First-principles data

interstitial Na in amorphous TaN (relaxed from the largest voids, mean over sites) was studied in RPBE on r2SCAN geometries (remark: not checked against measurements; a learned potential made the glass), where its solution energy (against bulk Na) equals 0.90 eV.

One Kr atom in densified glassy SiO2 (at one cell's lowest site, centred 2.97 Å from the nearest atom of the undisturbed glass, closest contact Kr to O 3.09 Å) was studied in rev-vdW-DF2 on r2SCAN+rVV10 geometries (remark: not checked against measurements; the glass is a bond-switching model), where its solution energy (from the free gas, negative if bound) equals -0.11 eV.

Within PBEsol on r2SCAN geometries, interstitial Rh in amorphous Ti38B25N37 (relaxed from the largest voids, mean over sites) (remark: not checked against measurements; a learned potential made the glass) is found to have a solution energy (against bulk Rh) of -0.12 eV.

Within r2SCAN on r2SCAN+rVV10 geometries, one H2 molecule in hydrogenated amorphous silicon carbide (a-SiC:H, 42 at.% H, Si40C44H60 cell) (at one cell's lowest site, centred 2.74 Å from the nearest atom of the undisturbed glass, closest contact H to H 2.60 Å) (remark: not checked against measurements; the glass is a bond-switching model) is found to have a solution energy (from the free gas, negative if bound) of -0.05 eV.

Boron trapped by the rhodium vacancy in RhSi (Pnma) (B next to 3 Si and 2 Rh, including the vacancy's formation, B taken from α-rhombohedral B, removed Rh referred to the pure element) was studied in r2SCAN+rVV10 on rescaled r2SCAN geometries (remark: not checked against measurements), where its solution energy (without zero-point energy) equals 3.84 eV.

Within RPBE on rescaled r2SCAN geometries, a He_i center in CuAl2 (I4/mcm) (most stable site, He next to 2 Al, host Al displaced off the lattice sites, He taken from He gas) (remark: not checked against measurements) is found to have a solution energy (without zero-point energy) of 2.20 eV and a solution energy (with zero-point energy from r2SCAN) of 2.27 eV.

a single Mo interstitial in amorphous SiOₓ, x = 1.5 (charge 0, mean over cells' lowest sites) was studied in HSE06 on r2SCAN geometries (remark: not checked against measurements; the glass is a bond-switching model), where its solution energy (against a free Mo atom) equals -2.23 eV.

Within PBEsol on r2SCAN geometries, Ru on Zr's site in ZrB2 (P6/mmm) (remark: not checked against measurements; may not be converged with the cell's size) is found to have a solution energy (against bulk Ru and bulk Zr) of 4.54 eV.

Within PBE0-D3(BJ) on r2SCAN+rVV10 geometries, one Xe atom in a-SiCN:H (39 at.% H, Si36N22C28H54) (at one cell's lowest site, centred 2.69 Å from the nearest atom of the undisturbed glass, closest contact Xe to H 2.78 Å) (remark: not checked against measurements; the glass is a bond-switching model) is found to have a solution energy (from the free gas, negative if bound) of -0.30 eV.

A He_i center in Ir (Fm-3m) (most stable site, He taken from He gas) was studied in r2SCAN+rVV10 on rescaled r2SCAN geometries (remark: not checked against measurements), where its solution energy (without zero-point energy) equals 6.69 eV and its solution energy (with zero-point energy from r2SCAN) equals 6.80 eV.

A Sn_N center in ZrN (Fm-3m) (rich limits set by the pure elements or spontaneous vacancies, ignoring other compounds) was studied in optB86b-vdW on r2SCAN geometries (remark: not checked against measurements), where its solution energy (Zr-rich, Sn from bulk Sn) equals 6.56 eV and its solution energy (N-rich, Sn from bulk Sn) equals 9.38 eV.

Within r2SCAN meta-GGA, chlorine trapped by the silicon vacancy in NiSi (Pnma) (Cl next to 6 Ni, including the vacancy's formation, Cl taken from Cl2 gas, removed Si referred to the pure element) (remark: not checked against measurements) is found to have a solution energy (without zero-point energy) of 2.42 eV and a solution energy (with zero-point energy) of 2.44 eV.

Within r2SCAN meta-GGA, Ga on Si's site in TiSi2 (Fddd) (remark: not checked against measurements) is found to have a solution energy (against bulk Ga and bulk Si) of 0.47 eV.

Sulfur trapped by the aluminum vacancy in Al3Sc (Pm-3m) (S next to 8 Al and 4 Sc, including the vacancy's formation, S taken from H2S with release of H2, removed Al referred to the pure element) was studied in r2SCAN+rVV10 on rescaled r2SCAN geometries (remark: not checked against measurements), where its solution energy (without zero-point energy) equals 0.69 eV and its solution energy (with zero-point energy from r2SCAN) equals 0.59 eV.

Within optB86b-vdW on r2SCAN geometries, an Ag_C center in Ta2C (P-3m1) (rich limits set by the pure elements or spontaneous vacancies, ignoring other compounds) (remark: not checked against measurements) is found to have a solution energy (Ta-rich, Ag from bulk Ag) of 6.72 eV and a solution energy (C-rich, Ag from bulk Ag) of 8.71 eV.

Within RPBE on r2SCAN geometries, interstitial Ru in amorphous Zr41Si11N48 (relaxed from the largest voids, mean over sites) (remark: not checked against measurements; a learned potential made the glass) is found to have a solution energy (against bulk Ru) of 0.59 eV.